Computed values

[SCAN0] ordered In0.25Ga0.75P0.5Sb0.5 (I-4m2, #119): calculated E_gap = 0.36 eV
[vdW-DF-cx] WTi2S2Te4 (P3m1), on the lattice of WMo2S2Te4: calculated E_gap = 0.00 eV
[vdW-DF-cx] Fe2RhCo2NiGa2 (P-4m2, #115): magnetic moment = 1.11 μB/atom
[rSCAN] BaCuZn2 (R3m, #160): volume = 23.6 A^3/atom
[DFT-PBEsol] UReB3 (P6_3/mmc, #194), +2.4% uniaxial strain along [11-20] (remark: without LO-TO splitting): top zone-centre optical mode = 939 cm⁻¹
[DFT-r2SCAN] Ga3Al3Sb2PAs3 (Cm, #8), -3% uniaxial strain along [100]: electron effective mass = 0.25 m0
[DFT-HSE06] KLaIn2Cl6 (R3, #146): electron effective mass = 0.98 m0
[SevenNet-0 (machine-learned potential)] W2Ru7Ir (P3m1, #156): elastic modulus C44 = 31.62 GPa, ν (Hill average) = 0.438, speed of sound (longitudinal, polycrystalline) = 4.883 km s⁻¹, transverse sound velocity vt of the polycrystalline aggregate = 1.627 km s⁻¹, Debye temperature from elastic constants = 225.5 K
[DFT-PBEsol] GdSc2ZnN (P4/mmm, #123), at 7.5 GPa: D(E) averaged from about 0.2 eV below to about 0.2 eV above EF = 0.739 states/eV per atom, spin polarization near the Fermi level = -21.82 %, maximum atom-resolved spin moment = 6.918 Bohr magnetons
[MACE-MPA-0 (machine-learned potential)] Mg2CdSnSe4 (Pmm2, #25) (remark: without LO-TO splitting): top zone-centre optical mode = 213 cm⁻¹
[revTPSS] cubic Ba2BiTaO6, at 5 GPa: orientationally averaged effective hole mass (harmonic average) = 0.349 m0
[GW (G0W0 from HSE06)] Mg3SnSi2O8 (C2/m), -2% biaxial strain in the (100) plane: calculated smallest valence-to-conduction band gap at the same k-point = 4.460 eV